Simulation summary

hydrogen interstitial in low-density a-InGaZnO₄ with a density of 5.24 g cm⁻³, charge -1, with H bonded to In at 1.70 Å, and 2.36 Å from the nearest O | DFT (r2SCAN) (remark: a learned potential made the glass; this method's wavenumbers just missed their lab check) | largest harmonic wavenumber of the hydrogen vibrations 1887 cm-1 | net charge on H by Bader partitioning -0.25 e